crystal  theory  result
β-Al1.25Ga0.75O3/β-Al0.75Ga1.25O3 on β-Ga2O3(010)  a dielectric-dependent hybrid + spin-orbit coupling  electron barrier from β-Al$_{1.25}$Ga$_{0.75}$O$_{3}$ into β-Al$_{0.75}$Ga$_{1.25}$O$_{3}$ -0.517 eV; calculated band gap of β-Al$_{1.25}$Ga$_{0.75}$O$_{3}$ 6.37 eV; calculated band gap of β-Al$_{0.75}$Ga$_{1.25}$O$_{3}$ 5.78 eV
cubic AlAs(100)/orthorhombic Bi$_{2}$O$_{2}$S(110) heterojunction  r²SCAN+rVV10 with HSE06 band edges  hole barrier from AlAs into Bi$_{2}$O$_{2}$S 1.31 eV; electron barrier from Bi$_{2}$O$_{2}$S into AlAs 1.95 eV
Ga$_{0.9375}$Al$_{0.0625}$P/GaP$_{0.625}$As$_{0.375}$ heterojunction, coherently strained to (001)-oriented GaP  HSE06 + spin-orbit coupling  electron barrier from Ga0.9375Al0.0625P into GaP0.625As0.375 0.0146 eV; hole barrier from Ga0.9375Al0.0625P into GaP0.625As0.375 -0.350 eV; calculated band gap of Ga0.9375Al0.0625P 2.22 eV; calculated band gap of GaP0.625As0.375 1.89 eV
orthorhombic Ca$_{3}$GeO(121)/cubic Si(110) heterojunction  r²SCAN+rVV10 with HSE06 band edges  hole barrier from Ca$_{3}$GeO into Si 0.785 eV; electron barrier from Si into Ca$_{3}$GeO 0.279 eV